Simulation summary

tetragonal CdHg2ZnTe4 in I-4, no. 82 (-1.6% biaxial strain in the (001) plane) was studied in SOGGA, where its atomic volume equals 32 Å3/atom.

Within r2SCAN, Ag2VPO6 in C2/m (+2% biaxial strain in the (100) plane) (remark: doubtful) is found to have an effective mass of electrons of 4.32 m₀.

Within PBEsol, trigonal In2FeCo9N3 in P-3m1, no. 164 is found to have a total magnetic moment per atom of 0.8 μ_B/atom.

Within LDA, triclinic Mg2HfTiN4 in P1, no. 1 (remark: doubtful: it includes the strain energy of another functional's geometry) is found to have an energy relative to the ordered P2/m structure of -4.193 meV per atom.